DFT results

Q: What does HISS give for an O vacancy near the interface of amorphous SiO2 on β-Ga2O3(010) (4.3 Å into the amorphous SiO2 from interface 1, at a site bonded to 2 Si) (remark: one site in one model; shallow levels aren't counted; a nearby site is lower; a lower state of another sort isn't counted)?
A: The preferred charge state for Fermi level at VBM (β-Ga<sub>2</sub>O<sub>3</sub>) is 2 e and the stable charge with the Fermi level at the CBM of β-Ga<sub>2</sub>O<sub>3</sub> is 0.00 e.

Task: estimate the TASK result for Ti on Ga's site near the interface of amorphous Al2O3 on β-Ga2O3(-201) (2.3 Å into the β-Ga2O3 from interface 1) (remark: one site in one model; shallow levels aren't counted).
Answer: preferred charge state for Fermi level at VBM (β-Ga<sub>2</sub>O<sub>3</sub>) 1 e and stable charge with the Fermi level at the CBM of β-Ga<sub>2</sub>O<sub>3</sub> 0.00 e